## the reaction CH3OH* → CH3* + OH* on Rh(111) precovered with 1.3 hfac per nm², 1.57 nm² cell, hfac: hexafluoroacetylacetonate
rev-vdW-DF2 results
remark: this method missed its lab check on clean surfaces' barriers; the barrier may be too high, as the path starts above the reactants' lowest state
reaction barrier measured from the adsorbed reactant: 2.16 eV
reverse activation barrier from the separately adsorbed products: 2.16 eV
apparent activation energy relative to the gas-phase reactant: 1.00 eV

## TiN(100) with 3 Cl substituted for each N at 1.4 per nm², from the bare surface, recoil ejection of TiCl from the surface, outward normal recoil on the TiCl moiety as a whole, bridging ligands shared with neighbours included, surface coordination 4 Ti-N/3 Cl-Ti, Ti 2.53 Å down from the highest atom, 0.71 nm² surface cell, 0 K
r²SCAN+rVV10 on r²SCAN geometries results
remark: not checked against measurements
single-point removal energy of neutral TiCl with no geometry optimization: 9.78 eV

## α-Al₂O₃ (space group R-3c, No. 167), Ca_Al-Si_Al complex, charge +1, spin 1/2, about C1 symmetry, nucleus: O with 3 Al at 1.86 to 1.94 Å, 1 O at 2.12 Å and 1 Ca at 2.13 Å, 2.12 Å from the atom with the most spin
r²SCAN on HSE06 geometries results
eQV_zz/h at the ¹⁷O nucleus: -5.78 MHz
spin density integrated over the atom's Voronoi cell: 0.401 electrons

## Si2N2O (space group Cmc21), N on O's site next to O on N's site, charge -1, spin 1/2, about C1 symmetry, nucleus: O with 2 Si at 1.62 Å, 3.5 Å from the atom with the most spin
HSE06 results
remark: this charge is never the stable one
isotropic ¹⁷O HFCC: -7.35 MHz
¹⁷O anisotropic hfi parameter (A∥ − a)/2: -1.42 MHz
eQV_zz/h at the ¹⁷O nucleus: -5.47 MHz
asymmetry parameter η: 0.06
spin density integrated over the atom's Voronoi cell: 0.036 electrons
atomic s spin population ρs (PAW sphere): 0.001 electrons

## Zn_Al point defect close to the interface of amorphous Al₂O₃ on amorphous InGaZn₄O₇, interface 2, depth 5.1 Å into a-Al₂O₃, 5 oxygen neighbors
HISS results
remark: one site in one model; a metastable level in HSE06; the same calculation in HSE06 missed its lab check
thermodynamic transition level ε(0/-1) relative to the valence band maximum of amorphous InGaZn₄O₇: 1.37 eV

## Ta at the metal/ceramic-type coincidence boundary joining Ir(111) to the Si-terminated (111) face of 3C-SiC, 1 solute per 0.77 nm², 4:3 surface unit cell match, twist angle 30°, SiC strain 1.9% and 1.9%
RPBE results
remark: the same calculation in r2SCAN missed its lab check; an idealized interface, with no sites tried inside the SiC; the conductor would break within itself first
solute-induced change in the work of separation per solute atom in the Rice-Wang model, solute on the Ir side after fracture (negative = embrittling): -0.26 eV

## single Zr adatom at a close-packed step of W(110)
transition-state theory on PBEsol with r²SCAN+rVV10's prefactor results
remark: the same calculation in r2SCAN+rVV10 missed its lab check on barriers; the prefactor is assumed, and may be tenfold off
Γex per path for step descent at 25 °C: 7.1e-16 s⁻¹
Γex per path for step descent at 100 °C: 2.3e-10 s⁻¹
Γex per path for step descent at 250 °C: 0.00045 s⁻¹
Γex per path for step descent at 400 °C: 1.4 s⁻¹

## a regular Si-Si bond with added 2 F near the interface of SiO2 on relaxed Si0.25Ge0.75(001), 0.7 Å into the Si0.25Ge0.75 from interface 2
TASK results
remark: one site in one model; shallow levels aren't counted
charge state stable throughout the band gap of Si₀.₂₅Ge₀.₇₅: 0.00 e

## otherwise H-passivated (110) surface of Si, band of the bend of SiH bonded to three Si (4 modes per cell) at the reacting site after the step Br* + H* → HBr(g) (at two bonded surface atoms (Ge-Br and Ge-H)), cell area 1.3 nm²
rev-vdW-DF2 results
remark: not checked against measurements; the product may have lower forms
IIR per cell (E ⊥ surface): 1.6 km/mol

## uncovered (111) face of iridium, Cl atom (in Cl4W; bonded to W, and to Ir of the surface; one of 3 alike) of the adsorbed product of the step WCl5 → WCl4* + Cl*, adsorption density 0.98 nm⁻²
RPBE ΔSCF on r²SCAN+rVV10 geometries results
remark: its lab check passed, but had no case like this; the product may have lower forms
Cl 2p3/2 binding energy (referenced to the Fermi level, calibrated to one measured line): 198.68 eV

## zircon-type ZrSiO₄, F_O-Hᵢ complex, charge -1, spin 1/2, about C1 symmetry, nucleus: O with 1 Si at 1.61 Å and 2 Zr at 2.19 Å, 2.19 Å from the atom with the most spin, the lower in isotropic coupling's size of 2 such
HSE06 results
remark: the sign means little, as η is near 1
eQV_zz/h at the ¹⁷O nucleus: -2.80 MHz
asymmetry parameter η: 0.93

## α-cristobalite SiO2(101) with 4.9 single silanols per nm², reaction O-H* + Sn(OMe)4 → O-Sn(OMe)3* + MeOH (first ligand exchange), 1.63 nm² cell
transition-state theory on HSE06-D3(BJ)//r²SCAN+rVV10 with a ωB97M-V cluster correction results
remark: r2SCAN+rVV10 missed its lab check on barriers; the products lie above the transition state
base-10 logarithm of the forward reaction rate constant (s⁻¹) from the adsorbed complex at 100 °C: 6.8
base-10 logarithm of the forward reaction rate constant (s⁻¹) from the adsorbed complex at 200 °C: 8.0
base-10 logarithm of the forward reaction rate constant (s⁻¹) from the adsorbed complex at 300 °C: 8.7
base-10 logarithm of the forward reaction rate constant (s⁻¹) from the adsorbed complex at 400 °C: 9.3

## amorphous ternary oxide containing indium and zinc in a mole ratio of 1 to 1, O atom (bonded to 3 In and 1 Zn; 2.99 Å from the defect) at an O vacancy holding two H (charge 0; as two H on metals; the missing O was bonded to 2 In and 2 Zn; nearest metals Zn at 2.0 Å, In at 2.1 Å, Zn at 2.5 Å, In at 2.7 Å and In at 3.4 Å)
HSE06 on r²SCAN geometries results
remark: such values missed their lab check; a learned potential made the glass; the structure isn't a minimum in HSE06
¹⁷O quadrupolar coupling constant C_Q: 3.78 MHz

## CH2CCHCCH2 adsorbed on Al/Cu-terminated η2-CuAl(001) (axes b < c < a)
rev-vdW-DF2 results
q_Bader(ads): -2.36 e
ΔΦ (after minus before adsorption) at one adsorbate per 1.23 nm²: 0.09 eV
highest-frequency harmonic mode of the adsorbate: 2995 cm^-1

## CuAu-I ordered In₀.₅Ga₀.₅As, Re_Ga center, net magnetization 1 μB (q = +1), 0 μB (q = 0)
DD-r²SCAN results
remark: such values missed their lab check
structural relaxation energy of the q = +1 state from the atomic positions of the q = 0 state: 0.07 eV
Huang–Rhys factor S for relaxation in charge state +1 from the geometry of charge state 0: 3.4
effective phonon frequency ħΩ for charge state +1 in the +1/0 configuration coordinate diagram: 18 meV
structural relaxation energy of the q = 0 state from the atomic positions of the q = +1 state: 0.07 eV
Huang–Rhys factor S for relaxation in charge state 0 from the geometry of charge state +1: 3.4
effective phonon frequency ħΩ for charge state 0 in the +1/0 configuration coordinate diagram: 19 meV

## hexagonal GeO₂, Bᵢ center, lowest-energy structure on the migration pathway
PBEsol results
remark: depends on the cell's size; a rival form or path lies close; not checked against measurements
lowest principal value of the force dipole tensor at defect charge q = +3, Fermi level at the top of the valence band (positive when it dilates the crystal): -6.5 eV
middle eigenvalue of the elastic dipole tensor, charge state +3, EF at the valence band maximum (positive for lattice expansion): -0.4 eV
largest principal value of the elastic dipole tensor in charge state +3 with the Fermi level at the VBM (positive for lattice expansion): 1.6 eV

## ferroelectric orthorhombic HfO₂, W_Hf center, net magnetization 0 μB (q = -4), 1 μB (q = -5)
r2SCAN results
remark: one charge is never the lowest (negative U); an unsure charge correction; one charge would lose its carrier to a band; from an extrapolated curve; such barriers missed their lab check, and real ones can be far lower
Eb (Marcus), electron capture, q = -4: 0.24 eV

## reaction H2* → 2 H* on Al-terminated θ-CuAl2(001) precovered with 21.9 H per nm², surface cell area 1.46 nm²
harmonic transition-state theory on r²SCAN+rVV10//rev-vdW-DF2 results
remark: the same calculation in rev-vdW-DF2 missed its lab check on clean surfaces' barriers; a stray imaginary mode, so a lower structure may lie near; the surface itself rearranges; the layer rearranges into a higher form than its reference, and a lower one may exist
decadic logarithm of the forward rate coefficient in s⁻¹ at 200 °C: -2.1
decadic logarithm of the forward rate coefficient in s⁻¹ at 300 °C: -0.2
decadic logarithm of the forward rate coefficient in s⁻¹ at 400 °C: 1.1

## single interstitial Ga atom in a-Zr₄₁Si₁₁N₄₈, starting positions at the largest voids, after relaxation, mean over sites
PBEsol on r²SCAN geometries results
remark: the same calculation in r2SCAN missed its lab check; a learned potential made the glass; the glass settled further at some sites; some hops end in hardly any well; single hops understate the barrier to diffusion
lowest hopping barrier (single jump): 1.10 eV
solution energy at the saddle point of the lowest-barrier hop, relative to bulk Ga: 1.52 eV

## monoclinic Ga₂O₃, Feᵢ center, charge state +3, 5 unpaired electrons, free-carrier scattering neglected, defect concentration 1 × 10²⁰ cm⁻³
r²SCAN + T-matrix and Boltzmann transport results
remark: this method missed its lab check on dopants that give free carriers; the defect's scattering is probably a little low; leaves out scattering by the defect's spin or reorientation; the longest shear waves are probably too slow
mean phonon-defect scattering rate τ⁻¹ at 1 THz from the force-constant perturbation VK alone: 2.3 ns⁻¹

## tetragonal (P42/nmc) HfO₂ doped with 12.5 at.% Ce (cation basis), epitaxially strained to the (001) plane of the polar phase at -2% biaxial strain, in its own lowest-energy orientation, single Hf₂₈Ce₄O₆₄ SQS
r²SCAN+rVV10 results
remark: the tetragonal cell is distorted, and is tetragonal only on average
density ρ: 10.106 g/cm3

## amorphous ternary oxide containing indium and gallium in a mole ratio of 3 to 1, In atom (bonded to 5 O; 3.42 Å from the defect) at an O vacancy holding one H (charge -1; as H on metal; the missing O was bonded to 4 In; nearest metals In at 2.0 Å, In at 2.3 Å, In at 2.3 Å, In at 2.3 Å and In at 3.6 Å)
r2SCAN results
remark: not checked against measurements; a learned potential made the glass; it may ionize in a larger cell; metals trap two of the electrons, and in HSE06 such forms are almost never as stable as charge +1; without the cell's charged background, about 0.2 eV higher per unit of positive charge; with the core hole its sign may differ
ΔEB(In 1s, initial state) with respect to the pristine-film In average: 0.31 eV
initial-state chemical shift of the In 1s XPS binding energy from the same atom's defect-free value: -0.08 eV

## ordered Hf₀.₅Zr₀.₅O₂ (space group P-1, No. 2), Co_Hf center, alloy with an ordered atomic arrangement
r2SCAN results
Bader charge on Co for defect charge state q = +1: 1.75 e
Bader charge on Co for defect charge state q = -1: 1.69 e
Bader charge on Co for defect charge state q = -2: 1.40 e
Bader charge on Co for defect charge state q = -3: 0.97 e

## zinc-blende ZnSe (space group F-43m), Al on Zn's site next to a vacancy of Zn, charge -1
r2SCAN results
atoms-in-molecules (AIM) charge of one selenium atom 4.2 Å from the defect's center: -1.05 e
q_Bader(Zn) averaged over 4 atoms 5.2 Å from the defect center: 0.79 e
atoms-in-molecules (AIM) charge of one zinc atom 5.9 Å from the defect's center: 0.79 e

## CCHCO(ads) on Pt(111)
rev-vdW-DF2 results
remark: this method missed its lab check
formation energy referenced to gas-phase CH₄, H₂O and H₂: 3.75 eV

## SnSSe(Se-Sn-S)/SnSe₂ on sliding AbC AcB → AbC BaC, SnSSe on top and its atoms listed from the bottom, sites labeled bottom to top, uppercase for anions and lowercase for cations, strained to the same lattice parameter
rev-vdW-DF2 results
remark: not checked against measurements
lattice const.: 3.797 Å
change in the potential step ΔV = V(vacuum above) − V(vacuum below): -44.2 mV
switchable out-of-plane polarization P_2D (half the absolute change in dipole per area): 0.196 pC/m

## elementary step N₂H₄* → NH₂NH* + H* on the Ru(0001) surface precovered by 1.9 chd nm⁻², 1.59 nm² cell, chd: 1,3-cyclohexadiene
harmonic transition-state theory on r²SCAN+rVV10//rev-vdW-DF2 results
remark: the same calculation in rev-vdW-DF2 missed its lab check on clean surfaces' barriers
decadic logarithm of the forward rate coefficient in s⁻¹ at 200 °C: 7.4
decadic logarithm of the forward rate coefficient in s⁻¹ at 300 °C: 8.5
decadic logarithm of the forward rate coefficient in s⁻¹ at 400 °C: 9.2
log10(k_rev/s⁻¹) at 300 °C, per site at unit coverages: -1.5

## amorphous In-Ga-Zn oxide (In:Ga:Zn = 3:1:2), Ga atom (bonded to 4 O; 3.14 Å from the defect) at an O vacancy with one H 2.8 Å away (charge -1; as H on metal; the missing O was bonded to 2 In, 1 Ga and 1 Zn; the metals nearest to the vacant site are In at 1.5 Å, In at 2.1 Å, Zn at 2.2 Å, Ga at 2.2 Å and Ga at 3.4 Å)
HSE06 on r²SCAN geometries results
remark: such values missed their lab check; a learned potential made the glass; metals trap two of the electrons, and in HSE06 such forms are almost never as stable as charge +1
⁷¹Ga quadrupolar coupling constant C_Q: -16.0 MHz

## C_O-H complex near the amorphous Al₂O₃/bixbyite In₂O₃(001) interface, 0.4 Å into the a-Al₂O₃ from interface 1
HSE06 results
remark: one site in one model; a metastable level; the defect moves or rebonds away from this site; includes a wider rearrangement of the stack; this method missed its lab check
+4/+3 transition level above the VBM of bixbyite In₂O₃: 1.88 eV

## 3C-SiC (space group F-43m), Cu on Si's site, 3C polytype, charge -2, spin 1/2, about C1 symmetry, nucleus: C with 3 Si at 1.80 to 1.83 Å and 1 Cu at 2.03 Å, 2.03 Å from the atom with the most spin
PBEsol on HSE06 geometries results
isotropic HFCC for ¹³C: 14.5 MHz
¹³C anisotropic hyperfine parameter b (A∥ = a + 2b): 9.86 MHz
spin density integrated over the atom's Voronoi cell: 0.107 electrons

## In₂O₃(111) (bixbyite, clean surface), surface In atom (bonded to 5 O, and to F of the adsorbate; 0.9 Å below the adsorbate-free surface's top heavy atom) beside reacted WF6 (split into F5W (on In and O) and F (on In)), adsorption density 0.56 nm⁻²
HSE06 ΔSCF on r²SCAN+rVV10 geometries results
remark: its lab check passed, but had no case like this; other products may be lower
binding energy offset of the indium 3d5/2 photoemission peak from the substrate's own peak: -0.11 eV

## amorphous In-Ga-Zn-O (In:Ga:Zn = 1:4:1), O atom (bonded to 2 Ga and 2 Zn; to 1 Ga and 2 Zn without the defect; 3.89 Å from the defect) at an O vacancy (charge +2; the missing O was bonded to 1 In, 1 Ga and 1 Zn; nearest metals Ga at 2.0 Å, Zn at 2.3 Å, In at 2.8 Å, Ga at 3.1 Å and Zn at 3.1 Å)
r2SCAN results
remark: not checked against measurements; a learned potential made the glass; includes a lasting rearrangement of the glass; without the cell's charged background, about 0.2 eV higher per unit of positive charge; with the core hole its sign may differ
ΔEB(O 1s, initial state) with respect to the pristine-film O average: -0.17 eV
initial-state chemical shift of the O 1s XPS binding energy from the same atom's defect-free value: 0.20 eV